Calculated properties

Calculations on the gas-phase reaction [Ba(NEtMe)2]2 → 2 Ba(NEtMe)2 with a collision-limit estimate on ωB97M(2)//PBE0-D3(BJ) (remark: not checked against measurements) yield a log10 of an upper bound on the high-pressure rate constant in s⁻¹ (200 °C) of -3.5, a log10 of an upper bound on the high-pressure rate constant in s⁻¹ (300 °C) of 0.6 and a log10 of an upper bound on the high-pressure rate constant in s⁻¹ (400 °C) of 3.6.
Calculations on an H atom (of a hydroxyl; nearest O at 0.975 and 2.18 Å; its O has Ga at 1.91 Å (which has 4 O), Zn at 2.02 Å (4 O), In at 2.53 Å (5 O)) at interstitial H (charge +1; as a hydroxyl; nearest metals Ga at 2.4 Å, Zn at 2.5 Å, Ga at 2.9 Å, In at 3.0 Å and In at 3.0 Å) in amorphous 1:3:2 indium-gallium-zinc oxide with HSE06 on r²SCAN geometries (remark: such values missed their lab check, which had only other elements; a learned potential made the glass) yield a quadrupole coupling C_Q of ²H of 0.267 MHz and a field-gradient asymmetry η of 0.07.
With rev-vdW-DF2, we obtain for the reaction RuOF4* + BH2* → RuOF3* + BH2F* on Ru(0001) (remark: this method missed its lab check) an activation barrier from the separately adsorbed reactants of 0.61 eV.
Calculations on the removal of one surface atom as SCl2(g) on Cl-doped monolayer MoS₂, Cl substituting for S at 8.6 nm⁻² (A = 1.40 nm² per surface cell) with rev-vdW-DF2//r²SCAN+rVV10 (remark: not checked against measurements; a rebuilt layer, which a real surface needn't reach; an upper bound) yield a removal energy (at the easiest site found, with any ligands taken from the surface) of 7.35 eV.
With PBE0-D3(BJ)/SMD//B3LYP-D4, we obtain for Si–O bond cleavage in Si(OSiH₃)₂(OH)-OH (a cluster model of SiO₂) by HF together with H₃O⁺ in aqueous solution (extra explicit H2O: 3, etchant: 1 mol/L, preassociated, mechanism: associative) (remark: this method missed its lab check; the change with temperature is unreliable) a log10 of the Eyring rate per bond in s⁻¹ (80 °C, 1 mol/L of preassociated etchant) of 0.3.
With ωB97X-D3(BJ), we obtain for gaseous ZnClI⁻ (doublet, anion of: chloroiodozinc) a zero-point energy of 0.034 eV.
With harmonic transition-state theory on RPBE//rev-vdW-DF2, we obtain for SiCl(CH₃)₃* → Si(CH₃)₃* + Cl* on Co(0001) (remark: the reactant is unbound in this method, so this means little) a log10 of the forward rate constant in s⁻¹ (200 °C) of 1.7, a log10 of the forward rate constant in s⁻¹ (300 °C) of 3.5 and a log10 of the forward rate constant in s⁻¹ (400 °C) of 4.8.
With harmonic transition-state theory on rev-vdW-DF2, we obtain for *CH₃CNC(CH₂)CH₂ → *CH₂C(CH₂)NCCH₂ + *H on theta-CuAl₂(001) (Al-terminated) (remark: this method missed its lab check on barriers; the surface itself rearranges) a log10 of the forward rate constant in s⁻¹ (200 °C) of 3.9, a log10 of the forward rate constant in s⁻¹ (300 °C) of 5.5, a log10 of the forward rate constant in s⁻¹ (400 °C) of 6.6 and a log10 of the backward rate constant in s⁻¹ (300 °C, per site at unit coverages) of 6.7.
Calculations on the reaction OctPO3H2 → C8H18O3P* + H* (by O-H scission, opening one of the surface's Si-O bonds; OctPO3H2 = octylphosphonic acid) on amorphous SiO2 with 4.1 OH per nm² (2.90 nm² cell) with r²SCAN+rVV10 (remark: not checked against measurements; one patch of a glass that a learned potential made; the slab has a lower form) yield a reaction energy (from the separated reactants to the adsorbed products) of -1.97 eV.
Calculations on the reaction MoF6 → MoF5* + F* (opening one of the surface's Si-N bonds) on OH- and NH-terminated β-Si₃N₄(0001) (6.0 OH/nm², 6.0 NH/nm²) (1.50 nm² periodic slab, gas held at 10 Pa) with transition-state theory on r²SCAN+rVV10 (remark: this method missed its lab check on sticking probabilities; a lower path may exist; includes a surface proton's move; other bonds change too; the slab has a lower form; with estimated vibrations) yield a log10 of the prefactor of the reaction from the adsorbed state in s⁻¹ (250 °C) of 13.2 and a log10 of the rate constant of the reaction from the adsorbed state in s⁻¹ (250 °C) of -13.7.
With HSE06 on r²SCAN geometries, we obtain for an O atom (bonded to 2 Ga and 1 Zn; to 2 Ga and 2 Zn without the defect; 2.62 Å from the defect) at an O vacancy holding one H (charge +1; as H on metal; the missing O was bonded to 1 In, 1 Ga and 1 Zn; nearest metals Ga at 1.8 Å, Zn at 1.9 Å, In at 2.2 Å, Zn at 3.2 Å and Ga at 3.2 Å) in amorphous InGaZnO₄ cooled from the melt at 270 K/ps (remark: such values missed their lab check; a learned potential made the glass) a quadrupole coupling C_Q of ¹⁷O of 5.93 MHz.
With PBE0-D3(BJ), we obtain for gaseous CrF4 an energy of the broken-symmetry singlet relative to the triplet of 59.0 kJ/mol.
With r²SCAN, we obtain for an In atom (neighbours O at 2.08, 2.10, 2.12, 2.18 and 2.19 Å; nearest metal Zn at 3.04 Å) in amorphous 3:1:2 indium-gallium-zinc oxide (melt-quench model no. 6, without defects) (remark: not checked against measurements; a learned potential made the glass) an initial-state In 1s binding-energy shift (relative to its element's mean in the defect-free film) of -0.15 eV.
With PBE0-D3(BJ)/SMD//B3LYP-D4, we obtain for the cleavage of the Si–O bond by aqueous F⁻ in the Si(OH)F₂-OSiH₃ cluster model of SiO₂ (explicit solvation by 3 further H2O, 1 mol dm⁻³ etchant, associative mechanism as an alternative to the lowest route found) (remark: this method missed its lab check; rough, as a constrained structure stands in for a saddle) a Gibbs energy barrier at 25 °C (largest rise from the reactants or any minimum reached first) of 69.6 kJ/mol.
Calculations on BeSiZr (P6₃/mmc, no. 194) (DFT-r2SCAN optimised crystal structure) with r²SCAN yield a product ρλ of resistivity and mean free path (constant mean free path, along a) of 43.3 ×10⁻¹⁶ Ω m², a product ρλ of resistivity and mean free path (constant mean free path, along c) of 39.8 ×10⁻¹⁶ Ω m² and a product ρλ of resistivity and mean free path (constant mean free path, from the conductivity's mean over directions) of 42.0 ×10⁻¹⁶ Ω m².
With LDA, we obtain for Hf₀.₅Zr₀.₅O₂:Co (6.25 cat%) in the monoclinic P21/c phase with compensating V_O on 3.12% of sites (relaxed lattice parameters and positions (zero stress), one Hf₁₅Zr₁₅Co₂O₆₂ SQS, no configurational averaging) (remark: the gap is narrow, which makes responses unsure) a mean static permittivity (at fixed strain) of 18.1, a lowest principal static permittivity (at fixed strain) of 15.2, a middle principal static permittivity (at fixed strain) of 18.9 and a highest principal static permittivity (at fixed strain) of 20.1.
With r²SCAN, we obtain for an O atom (neighbours In at 2.20 Å (which has 5 O), In at 2.21 Å (4 O), In at 2.24 Å (5 O), In at 2.27 Å (5 O); 2.66 Å from the defect) at an O vacancy (charge +1; the missing O was bonded to 4 In; nearest metals In at 2.0 Å, In at 2.3 Å, In at 2.4 Å, In at 2.8 Å and In at 4.0 Å) in non-crystalline In₂O₃ (remark: not checked against measurements; a learned potential made the glass; it may ionize in a larger cell; this form is never the stable one in HSE06) an isotropic ¹⁷O hyperfine coupling of -72.5 MHz, a principal ¹⁷O hyperfine value (smallest in size) of -63.3 MHz, a principal ¹⁷O hyperfine value (middle in size) of -63.6 MHz and a principal ¹⁷O hyperfine value (largest in size) of -90.6 MHz.
Calculations on an O atom (bonded to 4 Zn at 1.89 to 2.02 Å) in a-InZnO (In:Zn = 1:3) (melt-quench model no. 3, without defects) with r²SCAN with semicore states (remark: such values missed their lab check; a learned potential made the glass) yield a quadrupole coupling C_Q of ¹⁷O of 1.94 MHz.
With HSE06 on r²SCAN geometries, we obtain for an O atom (neighbours Ga at 1.85 Å (which has 4 O), Ga at 1.86 Å (4 O), Ga at 1.91 Å (3 O); 2.91 Å from the defect) at an O vacancy holding one H (charge 0; as H on metal; the missing O was bonded to 3 Ga; nearest metals Ga at 1.8 Å, Ga at 2.0 Å, Ga at 2.2 Å, Ga at 3.2 Å and Ga at 3.3 Å) in non-crystalline Ga₂O₃ (remark: not checked against measurements; a learned potential made the glass; this form is never the stable one in HSE06) an isotropic ¹⁷O hyperfine coupling of -99.0 MHz, a principal ¹⁷O hyperfine value (smallest in size) of -91.0 MHz, a principal ¹⁷O hyperfine value (middle in size) of -91.0 MHz and a principal ¹⁷O hyperfine value (largest in size) of -115 MHz.
With ωB97M-V//ωB97X-D3(BJ), we obtain for the SbHF + F⁺ dissociation channel of the isolated, rearranged SbHF₂⁺ ion (remark: not checked against measurements) a dissociation energy at 0 K of 12.84 eV.
Calculations on the vapor-phase elimination of atomic Cl from TaFCl₂ to give TaFCl with r²SCAN-D4//ωB97X-D3(BJ) (remark: not checked against measurements; a ground state's spin is unsure) yield a bond dissociation energy at 0 K of 4.95 eV.
With B3LYP-D4/C-PCM, we obtain for the second transition state in the aqueous cleavage of the Si-Cl bond of SiH2(SiH3)-Cl (a cluster model of silicon after a halogen's etch) by water (3 further explicit waters, in pure water, associative path; at this point: Si-Cl breaks and 2 H transfers) a Si-Cl distance (bond to the leaving group) of 2.675 Å and a magnitude of the imaginary frequency of 576 cm-1.
Calculations on a dangling bond on an N atom bonded to three Ga, near Si₃N₄/polar-GaN interfaces (0.8 Å into the GaN from interface 2, the N face, (000-1), of GaN against Si3N4, total charge 0, reaction: N-H + H′2 → N-H′ + HH′) with HSE06 (remark: one path at one site in one model; more than one step, with one saddle converged; not checked against measurements) yield a forward barrier of 1.91 eV and a reverse barrier of 1.91 eV.
Calculations on the reaction Ru(cyclo[CH2CHCHCHCHCH])* → Ru* + cyclo[CH2CHCHCHCHCH]* on Ru/Si-terminated CsCl-type RuSi(110) with rev-vdW-DF2 (remark: this method puts whole depositions too far uphill) yield a reaction energy (each species adsorbed separately) of 1.10 eV.
With r²SCAN on r²SCAN+rVV10 geometries, we obtain for the reaction Si-C + NH3 → Si-NH2 + H-C of one molecule with one Si-C bond in amorphous SiBCN with 8% H (modelled as Si28B24N54C8H10) (at one 1.77 Å bond picked for a low transition state and for a low product, with the attacked Si bonded to 2 N and 1 C, and the leaving C to 1 B and 2 Si at angles of 110° and 117° to the bond) (remark: not checked against measurements; the glass is a bond-switching model; this glass's gap and easiest reactions may be those of defects) an energy of the molecule beside the bond before it reacts (relative to the free gas and the empty glass) of -1.61 eV.
Calculations on a C atom (bonded to H and 2 C, and to Mo of the surface; C-C 1.43 to 1.45 Å, C-surface Mo 2.53 Å) of intact adsorbed pyridine on clean Mo(110) surface (coverage = 0.89/nm2) with RPBE ΔSCF on r²SCAN+rVV10 geometries (remark: not checked against measurements) yield a core-level C 1s binding-energy shift (relative to C bonded to H and 2 C in gaseous pyridine, 1.39 and 1.39 Å from its heavy neighbours, after adding the adsorbate-free surface's work function) of -1.91 eV.
Calculations on the gas-phase reaction TiF → Ti + F with a collision-limit estimate on PBE0-D3(BJ) (remark: not checked against measurements; a ground state's spin is unsure) yield a log10 of an upper bound on the high-pressure rate constant in s⁻¹ (200 °C) of -49.8, a log10 of an upper bound on the high-pressure rate constant in s⁻¹ (300 °C) of -38.4 and a log10 of an upper bound on the high-pressure rate constant in s⁻¹ (400 °C) of -30.4.
With LC-ωPBE-D3(BJ)/SMD//B3LYP-D4 with no outer waters, we obtain for the aqueous conversion of [RuOF4(H2O)] (octahedral, triplet) to [RuOF4(H2O)] (octahedral, singlet) (remark: not checked against measurements) a standard Gibbs energy change at 25 °C of 1.5 kJ/mol.
With r²SCAN, we obtain for an isolated [100] wire in vacuum, 0.59 nm in diameter, of titanium nitride (TiN) (Fm3̄m, no. 225) (wire stoichiometry Ti₆N₆, 12 atoms in the 1D unit cell) a mean change in bond length on relaxing from the ideal cut of -1.8 % and a largest distance between nuclei across the wire of 4.7 Å.
Calculations on the aqueous cleavage of the Sb-O bond of Sb(OH)2-OSb(OH)2 (a cluster model of the native oxide of a III-V compound of Sb) by HF2⁻ (3 extra explicit H2O, [etchant] = 1 M, associative pathway) with ωB97M-V/SMD//B3LYP-D4 (remark: this method missed its lab check; no saddle was found, so a constrained structure stands in for it) yield a Gibbs energy of the third transition state relative to the separated reactants (Sb-O breaks, 25 °C) of 18.6 kJ/mol.
With r²SCAN, we obtain for polar orthorhombic (Pca21) Hf₀.₅Zr₀.₅O₂ with Y on 6.25% of the cation sites and compensating vacancies on 1.56% of the O sites ((111) epitaxial film, +2% biaxial strain, alloy modeled by one Hf₁₅Zr₁₅Y₂O₆₃ SQS) (remark: not checked against measurements) a mean static permittivity (at fixed strain) of 27.3, a static permittivity normal to the film (at fixed strain) of 25.7, a mean optical permittivity of 4.78, a static permittivity along the long axis a (at fixed strain) of 21.6, a static permittivity along b (at fixed strain) of 28.7 and a static permittivity along the polar axis c (at fixed strain) of 31.7.
Calculations on the gas-phase dissociative electron attachment e⁻ + GaF2(NH2) → GaF2⁻ + NH2 with ωB97M-V//ωB97X-D3(BJ) (remark: not checked against measurements) yield a thermochemical threshold energy at 0 K of 0.76 eV.